{"compound": "SrZn2As2", "space_group": "P-3m1", "method": "a model fitted to full electron-phonon transport (PBEsol, on bands fitted to HSE06's)", "maximum n-type power factor (direction-averaged, from a model fitted to full matrix elements) [μW/(cm K²)]": 19}
{"compound": "BaPr2PdO5", "space_group": "P4/mbm", "method": "a model fitted to full electron-phonon transport (PBEsol, on bands fitted to HSE06's)", "maximum n-type power factor (direction-averaged, from a model fitted to full matrix elements) [μW/(cm K²)]": 2.7}